{"compound": "Pb3Sn2S2Se3", "space_group": "R3m", "system": "(11-20) surface, 8.4 Å film", "method": "MS0", "remark": "doubtful: it includes the strain energy of another functional's geometry", "E_surf [J m⁻²]": 0.2}
{"compound": "La4Zn2O", "space_group": "I4/mmm", "system": "(001) face, film 21.8 angstroms in thickness", "method": "DFT-HSE06", "remark": "doubtful: it includes the strain energy of another functional's geometry", "E_surf [J m⁻²]": 0.7}
{"compound": "Al2V2O7", "space_group": "C2/c", "system": "(001) face, film 9.7 angstroms in thickness", "method": "DFT-PBEsol", "E_surf [J m⁻²]": 1.2}
{"compound": "Al2BP2As", "space_group": "I-4m2", "system": "(100) face, film 5.5 angstroms in thickness", "method": "optB86b-vdW", "remark": "doubtful: it includes the strain energy of another functional's geometry", "E_surf [J m⁻²]": 1.1}
{"compound": "Ba2CdAsBi", "space_group": "Cmc2_1", "system": "(110) face, film 9.1 angstroms in thickness", "method": "DFT (LDA)", "remark": "doubtful: it includes the strain energy of another functional's geometry", "E_surf [J m⁻²]": 0.8}
{"compound": "Au4Al", "space_group": "I4/m", "system": "(001) surface, 9.5 Å film", "method": "SCAN+rVV10", "remark": "doubtful: it includes the strain energy of another functional's geometry", "E_surf [J m⁻²]": 1.5}
{"compound": "PuPt2Si2", "space_group": "P4/nmm", "system": "(100) face, film 8.4 angstroms in thickness", "method": "DFT-PBEsol", "remark": "not the ground state", "E_surf [J m⁻²]": 1.5}
{"compound": "Sr2CuFeO3S", "space_group": "P4/nmm", "system": "(100) face, film 9.6 angstroms in thickness", "method": "DFT-PBEsol", "E_surf [J m⁻²]": 0.9}
{"compound": "BaPdGeSi2", "space_group": "I4mm", "system": "(100) face, film 4.4 angstroms in thickness", "method": "rev-vdW-DF2", "E_surf [J m⁻²]": 0.9}
{"compound": "Hf2ZrTiN2", "space_group": "Amm2", "system": "(010) face, film 3.7 angstroms in thickness", "method": "DFT (LDA)", "remark": "doubtful: it includes the strain energy of another functional's geometry", "E_surf [J m⁻²]": 2.7}
{"compound": "BaSr2Pd2", "space_group": "Cmc2_1", "system": "(100) face, film 6.7 angstroms in thickness", "method": "vdW-DF3-opt2", "remark": "doubtful: it includes the strain energy of another functional's geometry", "E_surf [J m⁻²]": 0.7}
{"compound": "PdPtSb2", "space_group": "P-3m1", "system": "(10-10) surface, 7.1 Å film", "method": "DFT-PBEsol", "E_surf [J m⁻²]": 0.8}
{"compound": "Na3LaCl6", "space_group": "R-3", "system": "(11-20) face, film 10.5 angstroms in thickness", "method": "DFT-r2SCAN", "E_surf [J m⁻²]": 0.3}
{"compound": "LaIrAuGa2", "space_group": "P4/nmm", "system": "(100) surface, 6.4 Å film", "method": "DFT-r2SCAN", "E_surf [J m⁻²]": 1.2}
{"compound": "SrIrNiSb2", "space_group": "P4/nmm", "system": "(100) surface, 11.4 Å film", "method": "DFT-r2SCAN", "E_surf [J m⁻²]": 0.8}
{"compound": "ScHf2Zr4", "space_group": "R-3m", "system": "(11-20) face, film 4.8 angstroms in thickness", "method": "DFT-HSE06", "remark": "doubtful: it includes the strain energy of another functional's geometry", "E_surf [J m⁻²]": 1.7}
{"compound": "ScZrRuFe", "space_group": "F-43m", "system": "(110) face, film 11.1 angstroms in thickness", "method": "vdW-DF-cx", "remark": "doubtful: it includes the strain energy of another functional's geometry", "E_surf [J m⁻²]": 2.4}
{"compound": "Ti2TaC2N", "space_group": "P-3m1", "system": "(10-10) surface, 10.6 Å film", "method": "MACE-MPA-0 (machine-learned potential)", "E_surf [J m⁻²]": 3.2}
{"compound": "BaSrMgAs2", "space_group": "Cmc2_1", "system": "(100) face, film 9.0 angstroms in thickness", "method": "HISS+SOC", "remark": "doubtful: it includes the strain energy of another functional's geometry", "E_surf [J m⁻²]": 0.9}
{"compound": "Sr2CuGe2", "space_group": "C2/m", "system": "(010) face, film 8.7 angstroms in thickness", "method": "DFT-HSE06", "remark": "doubtful: it includes the strain energy of another functional's geometry", "E_surf [J m⁻²]": 0.8}
{"compound": "Mg3Sc4Al", "space_group": "P4/mmm", "system": "(110) face, film 9.9 angstroms in thickness", "method": "vdW-DF2", "remark": "doubtful: it includes the strain energy of another functional's geometry", "E_surf [J m⁻²]": 1.0}
{"compound": "TiV3", "space_group": "Cmcm", "system": "(001) face, film 6.3 angstroms in thickness", "method": "vdW-DF-C09", "remark": "doubtful: it includes the strain energy of another functional's geometry", "E_surf [J m⁻²]": 2.7}
{"compound": "UGeTe", "space_group": "I4/mmm", "system": "(100) face, film 4.1 angstroms in thickness", "method": "MACE-MPA-0 (machine-learned potential)", "E_surf [J m⁻²]": 0.8}
{"compound": "Mg3Au2Ag2", "space_group": "R-3m", "system": "(11-20) face, film 9.2 angstroms in thickness", "method": "DFT-HSE06", "remark": "doubtful: it includes the strain energy of another functional's geometry", "E_surf [J m⁻²]": 0.9}
{"compound": "MgRh2Al", "space_group": "P4/mmm", "system": "(110) face, film 8.5 angstroms in thickness", "method": "SCAN+rVV10", "remark": "doubtful: it includes the strain energy of another functional's geometry", "E_surf [J m⁻²]": 2.4}
{"compound": "In5P2As2Sb", "space_group": "Cm", "system": "(010) face, film 4.3 angstroms in thickness", "method": "DFT-HSE06", "E_surf [J m⁻²]": 0.4}
{"compound": "Ba4SbBr5", "space_group": "C2/m", "system": "(110) surface, 4.7 Å film", "method": "DFT-r2SCAN", "E_surf [J m⁻²]": 0.3}
{"compound": "AgAlSe2", "space_group": "P3m1", "system": "(11-20) surface, 5.6 Å film", "method": "DFT-HSE06", "E_surf [J m⁻²]": 0.4}
{"compound": "BaIrNiZn", "space_group": "R3m", "system": "(11-20) surface, 4.3 Å film", "method": "DFT-HSE06", "remark": "doubtful: it includes the strain energy of another functional's geometry", "E_surf [J m⁻²]": 1.1}
{"compound": "UOs2", "space_group": "P6_3/mmc", "system": "(10-10) face, film 4.7 angstroms in thickness", "method": "PET-MAD-S 1.6 (machine-learned potential)", "E_surf [J m⁻²]": 2.7}
{"compound": "Ru2Co3", "space_group": "Immm", "system": "(001) face, film 12.6 angstroms in thickness", "method": "r2SCAN+rVV10", "remark": "doubtful: it includes the strain energy of another functional's geometry", "E_surf [J m⁻²]": 3.4}
{"compound": "RaO", "space_group": "Fm-3m", "system": "(110) face, film 22.1 angstroms in thickness", "method": "SCAN+rVV10", "remark": "doubtful: it includes the strain energy of another functional's geometry", "E_surf [J m⁻²]": 0.8}